Calculated properties

amorphous In-Ga-Zn oxide (In:Ga:Zn = 3:1:1), In atom (neighbours O at 2.10, 2.15, 2.16, 2.20, 2.25 and 2.32 Å; nearest metal In at 3.14 Å; 4.61 Å from the defect) at an O vacancy holding one H (charge 0; as H on metal; the missing O was bonded to 1 In and 3 Zn; nearest metals Zn at 2.0 Å, Zn at 2.0 Å, In at 2.2 Å, Zn at 2.8 Å and In at 3.0 Å) by r2SCAN (remark: not checked against measurements; a learned potential made the glass; it may ionize in a larger cell; this method's Ga and In couplings were 30 to 70% too small in two measured radicals; the isotropic part lacks core polarization; this form is never the stable one in HSE06) => Fermi contact term for ¹¹⁵In 95.0 MHz, smallest-magnitude principal value of the ¹¹⁵In hyperfine tensor 91.0 MHz, ¹¹⁵In hyperfine interaction along the principal axis of second-strongest coupling 91.0 MHz, principal hyperfine parameter Aii of ¹¹⁵In (largest in magnitude) 103 MHz
clean Rh(111), band of the Al-C stretch of CH3 bonded to Al (mixed with the rock of CH3 bonded to Al; one mode per cell) at the reacting site before the step Cl* + AlMe2* → AlMe2Cl (earlier: AlMe2Cl monomer dissociates at its bond to Cl), 1.0 nm² per periodic cell by PBEsol (remark: not checked against measurements) => IIR per cell (E ⊥ surface) 26 km/mol
ZrO2(-111) (monoclinic, hydroxylated, bridging OH at 4.5 nm⁻²), surface Zr atom (bonded to 6 O, and to S of the adsorbate; 1.6 Å below the adsorbate-free surface's top heavy atom) beside intact adsorbed MeSH, θ = 0.75 nm⁻² by PBEsol ΔSCF on r2SCAN+rVV10 geometries (remark: its lab check passed, but had no case like this; its calibration, in a metal, may not carry over; at best metastable, as a reacted form is lower; less sure for a transition metal in a compound) => binding energy Eb of the zirconium 3d5/2 level with respect to the vacuum level of the surface without adsorbates (calibrated to one measured line) 185.52 eV
MoSi2 (C11b), (114)[1-10] symmetric tilt GB, P on Si site, solute swapped for a Si atom 0.2 Å from the plane of the boundary, one per 0.81 nm² of boundary area by r2SCAN (remark: not checked against measurements) => segregation energy relative to a substitutional site in bulk MoSi2 (negative = favorable segregation) -0.21 eV
pristine Si0.5Ge0.5(100) with buckled dimers in a p(2×2) arrangement, C atom (in C8H13Pt; bonded to 3 C) of reacted Pt(MeCp)Me3 (split into C8H13Pt (on Ge and Si) and CH3 (on Si)), θ = 0.82 nm⁻² by r2SCAN ΔSCF on r2SCAN+rVV10 geometries (remark: not checked against measurements; one random arrangement of the alloy; other products may be lower) => initial-state part of the C 1s shift (relative to C bonded to 3 C and Pt in gaseous Pt(MeCp)Me3) 1.12 eV
scission of the boron–oxygen bond of BF2-OSi(OH)3, a cluster model of borosilicate glass, by a pair of HF molecules in water, 1 M pre-complexed etchant, +3 explicit H2O, associative route by ωB97M-V/SMD//B3LYP-D4 (remark: this method missed its lab check; rough, as its top isn't a saddle) => ΔG‡(25 °C, largest rise from reactants or any earlier minimum) 76.8 kJ mol⁻¹, log10 of the pseudo-first-order Eyring rate constant per bond in s⁻¹ at 25 °C and 1 mol/L preassociated etchant -0.7
amorphous oxide with a metal composition of In:Ga:Zn = 4:1:1, O atom (neighbours In at 2.19 Å (which has 5 O), In at 2.25 Å (5 O), In at 2.29 Å (5 O), In at 2.32 Å (6 O); 1.68 Å from the defect) at an O vacancy (charge +2; the missing O was bonded to 4 In; nearest metals In at 2.0 Å, In at 2.3 Å, In at 2.5 Å, In at 2.6 Å and In at 3.1 Å) by HSE06 ΔSCF on r2SCAN geometries (remark: not checked against measurements; a learned potential made the glass; includes a lasting rearrangement of the glass; without the cell's charged background, about 0.2 eV higher per unit of positive charge) => O 1s core-level binding energy shift relative to the O average in the defect-free film 0.13 eV
alpha-alumina (space group R-3c), Ga-Cl pair (GaAl–ClO), most favourable atomic arrangement for each defect charge by HSE06 (remark: the supercell may bias an open shell's anisotropy; not checked against measurements) => formation enthalpy change ΔHf of the defect (q = +2, EF = E_VBM) at +1.5% hydrostatic volumetric strain -399 meV, formation energy at +2% (001) biaxial strain relative to the unstrained crystal, charge state +2, Fermi level at the valence band maximum -522 meV, ΔE_form (-1% strain, uniaxial stress ∥ [100], q = +2, EF at VBM, most stable orientation) 154 meV, ΔE_form (+1% strain, uniaxial stress ∥ [100], q = +2, EF at VBM, most stable orientation) -110 meV